Simulation summary

At the r2SCAN ΔSCF on r2SCAN+rVV10 geometries level, a surface Ta atom (bonded to 5 N, and to O of the adsorbate; 0.5 Å below the adsorbate-free surface's top heavy atom; one of 2 alike) beside reacted acetylacetone (enol) (split into C5H7O (on Ta) and OH (on Ta)) on clean, distorted cubic TaN(100) surface (adsorption density 0.65 nm⁻²) (remark: its lab check passed, but had no case like this; the thin slab distorts; the surface is metastable, as it has a lower form; the slab is probably too thin, so it may be 0.4 eV off; other products may be lower) shows a ΔBE(Ta 4f7/2) vs. the substrate peak of 0.10 eV, a ΔBE_initial(Ta 4f7/2) vs. substrate peak of -0.07 eV and a ΔBE_final(Ta 4f7/2) vs. substrate peak of 0.17 eV.